{"compound": "θ-Al2O3", "space_group": "C2/m", "system": "Si atom occupying an Al lattice site, charge 0, spin 1/2, on the Al site with 4 O at a mean 1.77 Å, about C1 symmetry, nucleus: O with 3 Al at 1.77 to 1.85 Å, 3.22 Å from the atom with the most spin", "method": "r²SCAN on HSE06 geometries", "remark": "this charge is never the stable one", "quadrupole coupling eQVzz/h of ¹⁷O [MHz]": 2.73, "net spin on the atom (in its Voronoi cell) [electrons]": 0.036}